Task: estimate the transition-state theory on rev-vdW-DF2//r2SCAN+rVV10 (no better than guessing on published processes) result for the initial uptake of bis(diethylamino)silane with no inhibitor on bare Cu(111) versus methylated amorphous SiO2 (a model of SiOCH), with 2.8 Si-CH3 and 1.4 OH per nm² (precursor at 10 Pa) (remark: this method missed its lab check on sticking probabilities; first steps on ideal surfaces, not a film's selectivity; one patch of a glass that a learned potential made; the slab may have a lower form; this approach missed its lab check on selectivity; uptake on Cu(111) may be too high; uptake on SiOCH may be too high).
Answer: log10 of the uptake rate on Cu(111) over that on SiOCH (150 °C) 2.6, log10 of the uptake rate on Cu(111) over that on SiOCH (250 °C) 3.5 and log10 of the uptake rate on Cu(111) over that on SiOCH (350 °C) 4.2